Crystal  Case  Method  Remark  Result
otherwise Cl-covered Ge(001) with a (2×1) reconstruction  reaction Ge2H6(g) → GeH3* + GeH3* (dissociative adsorption) at the two atoms of one dimer (bare Ge and bare Ge), 2.56 nm² surface cell  rev-vdW-DF2//r2SCAN+rVV10  r2SCAN+rVV10 missed its lab check on barriers; a lower path may exist  Ea from the adsorbed state 1.03 eV; transition-state energy relative to the separated reactants 0.25 eV; reverse barrier height Eb,rev 2.07 eV
H-terminated Si(100)-(2×1) with one H per dimer atom  reaction Si-H* + SiMe3(NMe2) → Si-NMe2* + SiHMe3 (ligand's swap with surface hydrogen), 1.18 nm² surface cell  HSE06-D3(BJ)//r2SCAN+rVV10  not checked against measurements  Ea from the adsorbed state 1.52 eV; transition-state energy relative to the separated reactants 0.96 eV; activation energy of the reverse reaction starting from the adsorbed products 1.43 eV; overall kinetic barrier for reaction and desorption (largest cumulative climb between any state and a later one) 1.52 eV
(101) surface of α-cristobalite SiO₂ with 4.9 Q³ silanols per nm²  reaction O-H* + SiH3(NSi2H6) → O-SiH2(NSi2H6)* + H2 (first ligand exchange), 1.63 nm² supercell  HSE06-D3(BJ)//r2SCAN+rVV10 with a ωB97M-V cluster correction  r2SCAN+rVV10 missed its lab check on barriers  activation energy Ea measured from the adsorbed state 1.55 eV; transition-state energy relative to the separated reactants 0.91 eV; Ea,rev (from adsorbed products) 2.34 eV
β-Si3N4(0001) with 6.0 NH2 and 6.0 NH per nm²  reaction N-MoCl4* + N2H4 → N-MoCl3(NHNH2)* + HCl (co-reactant's ligand exchange; following N-H* + MoCl5 → N-MoCl4* + HCl; the grafted Mo is bonded to one N of the surface; one surface proton has also moved), 1.50 nm² cell  HSE06-D3(BJ)//r2SCAN+rVV10  r2SCAN+rVV10 missed its lab check on barriers; a lower path may exist; the saddle may be that of another motion  Ea from the adsorbed state 1.19 eV; transition-state energy relative to the separated reactants 0.27 eV; Ea,rev (from an intermediate) 0.71 eV; overall kinetic barrier for reaction and desorption (largest cumulative climb between any state and a later one) 1.58 eV
clean W(110)  reaction WF6 → WF5* + F* (dissociative adsorption), 1.13 nm² surface cell  RPBE//r2SCAN+rVV10  r2SCAN+rVV10 missed its lab check on barriers; a barrierless path may exist  Ea from the adsorbed state 0.14 eV; transition-state energy relative to the separated reactants -0.24 eV; reverse barrier height Eb,rev 1.24 eV
hydrogen-passivated silicon (110) surface outside the reaction site  reaction SnH3* → SnH* + H2(g) (elimination from an adsorbed fragment; the group's H leaves with one of its own H atoms) at two bonded surface atoms (Ge-SnH3 and Ge-H), 1.25 nm² surface cell  rev-vdW-DF2//r2SCAN+rVV10  not checked against measurements; a higher saddle may lie on the way; the surface rearranged as it relaxed  E_act 1.19 eV; activation energy of the reverse reaction starting from the adsorbed products 0.93 eV
a-HfO₂ with a surface OH coverage of 6.7 per nm²  reaction pyrrole → NC4H4* + H* (by N-H scission), 1.19 nm² supercell  rev-vdW-DF2//r2SCAN+rVV10  r2SCAN+rVV10 missed its lab check on barriers; a higher saddle may lie on the way; an approximate top, which may be no true saddle; one patch of a glass that a learned potential made  activation barrier relative to the adsorbed state 0.53 eV; transition-state energy relative to the separated reactants -0.17 eV
clean AlN(0001) with N adatoms  reaction 2 N (adatoms) → N2(g) (desorption of a group V dimer) at two adatoms in neighbouring hollows (bare N and bare N), not counting the cost of moving one adatom there from the 2×2 pattern, 1.00 nm² cell  r2SCAN+rVV10  not checked against measurements; its electronic state is in doubt; the products lie above the transition state; the saddle covers only part of the step  E_act 3.25 eV
H-covered GaN(0001)  reaction H2O(g) + H* → OH* + H2(g) (exchange with a surface group; the molecule's H atom bonds to the surface group's H atom, and the rest of the molecule stays on the surface) at a surface Ga atom, H on three top atoms in four, 1.05 nm² cell  r2SCAN+rVV10  not checked against measurements; a higher saddle may lie on the way; the saddle covers only part of the step  Ea from the adsorbed state 0.96 eV; transition-state energy relative to the separated reactants -0.45 eV; activation energy of the reverse reaction starting from the adsorbed products 0.23 eV
hydroxylated wurtzite ZnO(0001) (5.6 bridging OH/nm²)  reaction MoO2Cl2 → MoO2Cl* + Cl*, 1.08 nm² supercell  HSE06-D3(BJ)//r2SCAN+rVV10  r2SCAN+rVV10 missed its lab check on barriers; a higher saddle may lie on the way; a lower path may exist; includes a rearrangement of the surface; other bonds change too; the polar slab has an unscreened field  activation barrier relative to the adsorbed state 0.22 eV